[LAK on r²SCAN geometries] amorphous oxide of In and Ga in the atomic ratio 1:2, In atom (bonded to 6 O; 2.52 Å from the defect) at an O vacancy (charge +2; the missing O was bonded to 4 In; nearest metals In at 2.0 Å, In at 2.2 Å, In at 2.5 Å, Ga at 3.2 Å and In at 3.5 Å) (remark: such values missed their lab check, which had only other elements; a learned potential made the glass; includes a lasting rearrangement of the glass; the sign means little, as η is near 1): nuclear quadrupole interaction constant C_Q(¹¹⁵In) = -280 MHz
[HSE06-D3(BJ)//r²SCAN+rVV10] clean Si(001)-(2×1) surface, εxx = εyy = +3.0%, reaction C (second layer) + Si (top layer) → C (top layer) + Si (second layer) (direct exchange between the top two layers; the two bonded atoms swap places directly, with no adatom or vacancy to help), cell cross-section 2.51 nm² parallel to the surface (remark: not checked against measurements; a bare dimer is flat rather than buckled in some state; a structure isn't fully relaxed; its electronic state is in doubt; on this stretched face a flat dimer may be lower; the path was followed in a higher electronic state; the surface rearranged as it relaxed): activation barrier relative to an intermediate = 1.37 eV, reverse barrier height with respect to an intermediate = 2.01 eV
[scalar-relativistic Hartree-Fock] pair of neutral H and Sn atoms in vacuum, head-on approach along the lowest potential curve found, at the stated c.m. energy (remark: not checked against measurements): distance of closest approach at 1 eV = 1.291 Å, distance of closest approach at 3 eV = 1.192 Å, distance of closest approach at 10 eV = 1.005 Å, distance of closest approach at 30 eV = 0.773 Å, distance of closest approach at 100 eV = 0.528 Å, distance of closest approach at 300 eV = 0.3551 Å
[r²SCAN] non-crystalline InGaZnO₄, O atom (bonded to 1 In, 1 Ga and 2 Zn; 2.73 Å from the defect) at interstitial H (charge -1; as H on metal; nearest metals Zn at 1.6 Å, Zn at 1.8 Å, In at 2.7 Å, In at 2.7 Å and Zn at 3.2 Å) (remark: not checked against measurements; a learned potential made the glass; usually not the lowest form at this charge; includes a lasting rearrangement of the glass; without the cell's charged background, about 0.2 eV higher per unit of positive charge; with the core hole its sign may differ): initial-state O 1s core-level shift (CLS) from the mean O binding energy in the defect-free film = -0.12 eV, initial-state contribution to the O 1s binding energy shift, referenced to the same atom with no defect present = -0.25 eV
[r²SCAN on r²SCAN+rVV10 geometries] pristine Ir(111), O atom (bonded to H and C) of intact adsorbed HCOOH, coverage 0.98 × 10¹⁴ cm⁻²: Q_Bader of O (ground state) = -1.22 e, Bader charge on core-ionised O, counting the hole's positive charge = -0.79 e, adsorbate's uptake of Bader electrons in response to core ionisation (overstates the charge transfer) = 0.60
[r²SCAN+rVV10] zinc-blende InP, silver interstitial (Agᵢ): Bader charge on Ag for defect charge state q = +1 = 0.16 e
[PBEsol ΔSCF on r²SCAN+rVV10 geometries] amorphous Al₂O₃ with 7.2 OH groups/nm², surface O atom (bonded to 2 Al, and to Ti of the adsorbate; 1.7 Å below the adsorbate-free surface's top heavy atom) beside intact adsorbed TiI4, coverage 0.90 × 10¹⁴ cm⁻² (remark: its lab check passed, but had no case like this; one small patch, and a learned potential made the glass; the surface is metastable, as it has a lower form; partly dissociated, with a bond stretched by over 18%; a bond of the surface opens): O 1s binding energy (referenced to the vacuum level of the adsorbate-free surface, calibrated to one measured line) = 535.51 eV, O 1s binding energy shift relative to the substrate peak = -0.53 eV
[LAK on r²SCAN geometries] amorphous oxide of In and Zn in the atomic ratio 5:1, O atom (bonded to 2 In and 1 Zn; to 3 In and 1 Zn without the defect; 3.99 Å from the defect) at an O vacancy holding one H (charge +1; as H on metal; the missing O was bonded to 4 In and 1 Zn; nearest metals Zn at 1.9 Å, In at 2.4 Å, In at 2.6 Å, In at 2.8 Å and In at 2.8 Å) (remark: such values missed their lab check; a learned potential made the glass): ¹⁷O C_Q = 3.87 MHz
[r²SCAN+rVV10//rev-vdW-DF2] CCCCC(ads) → CCC(ads) + C2(ads) on mixed-terminated (Al/Co) CoAl(110) (remark: not checked against measurements; the program warned about an electronic state; the energy of spin polarization is rev-vdW-DF2's; the slab's lower magnetic state isn't used): reaction energy relative to isolated adsorbed species, without coadsorbate interactions = 0.07 eV
[r²SCAN on HSE06 geometries] monoclinic HfO₂, tungsten interstitial (Wᵢ), charge -3, spin 1/2, about C1 symmetry, nucleus: O with 3 Hf at 2.01 to 2.15 Å, 3.14 Å from the atom with the most spin (remark: this charge is never the stable one; in a test radical the isotropic part was over 25% off the all-electron value): ¹⁷O Fermi contact term = -19.8 MHz, anisotropic ¹⁷O hyperfine coupling constant b (A∥ = a + 2b) = -5.80 MHz
[RPBE//r²SCAN+rVV10] Si(111), with one H on each top Si atom, after replacing 2.6 H per nm² by I, 1.15 nm² cell (remark: r2SCAN+rVV10 missed its lab check on level shifts): ΔE_vac vs. the unmodified surface (referenced to the potential deep in the slab) = 0.35 eV
[rev-vdW-DF2] loss of one H atom from adsorbed CH₃OH to the Ru(10-11) surface, leaving CH₃O* and H*: O-H bond length in the transition state (breaking bond) = 1.27 Å, modulus of the imaginary harmonic frequency of the transition structure on a rigid slab = 1305 cm⁻¹, Q_ads^TS (Bader, net) = -0.25 e, zero-point energy contribution to the forward activation barrier = -0.21 eV